Simulation summary

SiO₂ on strained Si₀.₅Ge₀.₅(001), lattice-matched in-plane to Si, Si dangling bond (backed by two Si and one Ge, a centre of the Pb family) near the interface, Si₀.₅Ge₀.₅ side of interface 1, d = 0.9 Å
functional: HSE06 hybrid DFT
remark: one site in one model; this method failed its lab check on Si and SiC
(0/-1) charge transition level above the VBM of Si₀.₅Ge₀.₅: 0.30 eV
EC − Et (0/-1, Si₀.₅Ge₀.₅): 0.43 eV
thermodynamic charge-state transition energy (0/-1) measured from the valence band top of amorphous SiO₂: 4.29 eV
conduction band minimum of amorphous SiO₂ minus the (0/-1) charge transition level: 3.18 eV